| Compound | Space group | System | Functional | Remark | Substitution energy [eV] |
|---|---|---|---|---|---|
| W3Mo5N8 | Cm | manganese-on-tungsten substitution (site 1 of 3), 1 in every 6 substituted | MACE-MPA-0 (machine-learned potential) | doubtful | -0.28 |